* orthorhombic NiGe (Pnma), +1% uniaxial strain along [001]: HSE06 (remark: without LO-TO splitting) highest zone-center phonon 275 cm⁻¹
* TiWHf2Si4 (Pmm2): HSE12 volume 16.2 Å³ per atom
* Cd3Zn4Te7 (R3m): PET-OMat-S (machine-learned potential) shear modulus (Hill average) 16.93 GPa, Young's modulus (Hill average) 44.14 GPa, elastic constant C11 62.12 GPa, elastic constant C12 25.35 GPa, elastic constant C13 22.46 GPa, elastic constant C33 73.02 GPa
* SnPbLi2Cl6 (R3): r2SCAN formation energy -1.57 eV per atom
* Al2CTe (I-42d): AFQMC cohesive energy 4.559 eV/atom
* NaI2 (C2/m): RS-DDH computed smallest direct gap 3.453 eV
* ordered CdSe0.5Te0.5 (R3m), +2% uniaxial strain along [0001]: PBEsol on HSE06 bands+SOC electron mobility at 300 K (mean over directions) 955.8 cm²/(V s), electron mobility at 300 K (along the stress) 991.0 cm²/(V s), electron mobility at 300 K (across the stress, on average) 938.2 cm²/(V s), hole mobility at 300 K (mean over directions) 117.0 cm²/(V s), hole mobility at 300 K (along the stress) 24.08 cm²/(V s), hole mobility at 300 K (across the stress, on average) 163.4 cm²/(V s)
* SnCdK2S4 (I-4), at 0.5 GPa: PBEsol (remark: without LO-TO splitting) highest zone-center phonon 351 cm⁻¹
* MgAu2Al (P4/mmm): HISS+SOC volume 16.4 Å³ per atom
* RhLuF6 (R-3): WC formation energy -2.69 eV per atom
* WVHfSi6 (Fmm2): r2SCAN volume 14.0 Å³ per atom
* Sr2AuAl (R3m), on the lattice of Sr2PdAl: r²SCAN+D3(BJ)-ATM+SOC density of states within about 0.2 eV of the Fermi level 0.826 states/eV per atom, mean Fermi velocity 3.543 10⁵ m/s